Simulation summary

- Pd13Si2 [P-1], (100)-oriented surface, 9.7 Å thick: r²SCAN E_vac − EF 4.6 eV
- Sc2C [P-3m1], (11-20) surface, 11.5 Å film: HSEsol E_vac − EF 3.0 eV
- Pd4Al [P213], (001) surface, 13.2 Å film: MS-B86bl E_vac − EF 4.5 eV
- Rb2Pt3S4 [Fmmm], (110)-oriented surface, 11.0 Å thick: HSE E_vac − EF 4.2 eV